Calculated properties

According to rVV10, MgZrPd2 (110) (Fm-3m) (slab thickness = 11.4 Å) has an E_vac − E_F of 4.09 eV.
At the SG4 level, a neutral S vacancy (site 3 of 3) in Zn2SSe (P1) (36-atom cell, from the pure elements) (remark: doubtful: it includes the strain energy of another functional's geometry) shows an E_f of 3.63 eV.
At the r2SCAN level, BaSrLa2Ti4O12 (I4/mmm) shows an atomic volume of 12.3 Å^3/atom.
At the PBEsol level, WRh3 (100) (I4/mmm) (slab thickness = 3.8 Å) shows an E_surf of 2.91 J m⁻².
At the PBEsol level, the (100) surface of BaZn2Bi2 (I4/mmm) (5.0 Å film) shows an E_vac − E_F of 3.89 eV.
At the HSE06 level, Pd5In2Ge (Pbam) shows an average DOS within approximately ±0.4 eV of the Fermi level of 0.283 states/eV per atom.
At the r2SCAN level, Pb substituting for Al in low-cristobalite AlPO4 (C2221) (1 in 4) shows a net μ_spin per cell of 1 Bohr magnetons and a maximum atom-resolved spin moment of 0.218 Bohr magnetons.
At the r²SCAN+D4 level, the (11-20) surface of RbZnP (P63/mmc) (6.1 Å film) shows an E_surf of 0.56 J m⁻².
According to PBEsol, EuTiO3Cl (110) (C2/m) (slab thickness = 10.7 Å) has an average DOS within approximately ±0.2 eV of the Fermi level of 1.256 states/eV per atom, a spin polarization near E_F of 100 % and a maximum atom-resolved spin moment of 6.058 Bohr magnetons.
At the HSE06 level, Sr6Co2C6P5N (Pm) shows a mass per unit volume of 3.362 g/cm³, an avg. NN distance r_NN of 1.959 angstrom, a length of lattice vector a of 9.115 angstrom, a b-axis lattice constant of 5.802 angstrom, a lattice parameter c of 9.408 angstrom and an interaxial angle β in the conventional cell of 118.6 deg.
According to r²SCAN+rVV10, a neutral V(In) center in ScInGaN3 (Cc) (36-site supercell, all Δμ = 0 relative to the elemental phases) has an E_f of 6.46 eV.
According to HSE06, Y3C (Immm) has a compression modulus of 58 GPa.
At the r²SCAN+SOC level, I substituting for Te (site 1 of 2) in Y6ZnTe3S2 (C2/m) (1 in 9) shows an average DOS within approximately ±0.4 eV of the Fermi level of 0.403 states/eV per atom.
According to HSE06, Y5NiAu4 (110) (P4/mmm) (slab thickness = 9.9 Å) has an E_vac − E_F of 3.28 eV.
At the SevenNet-0 (machine-learned potential) level, Zr2TiNb2N5 (I4mm) shows a formation energy per atom of -1.41 eV atom⁻¹.
According to r²SCAN+rVV10, a neutral B interstitial in Ta2WSe4Te2 (P3m1) (36-atom cell) (remark: doubtful: the cells may differ in a second way, such as a distortion that only some of them made, so their differences needn't come from the stated change) has an average DOS within approximately ±0.4 eV of the Fermi level of 0.437 states/eV per atom.